We ran PBE on orthorhombic NaLaTi2S6 [Amm2] (remark: doubtful: the gap is so narrow that the bands may be inverted) and found that its directional harmonic mean hole mass ⟨1/mh*⟩⁻¹ is 0.599 mₑ.
We ran PBE on a 2D sheet of BiSbSe2Te and found that its directional harmonic mean hole mass ⟨1/mh*⟩⁻¹ is 0.627 mₑ.
We ran PBE on monoclinic LiNbO3 (lithium niobate) [C2/m] (+1.6% uniaxial strain along [100]) (remark: doubtful) and found that its directional harmonic mean hole mass ⟨1/mh*⟩⁻¹ is 1.549 mₑ.
When scheelite-type AgTcO4 [I41/a] is calculated with r2SCAN+SOC, the directional harmonic mean hole mass ⟨1/mh*⟩⁻¹ is 2.389 mₑ.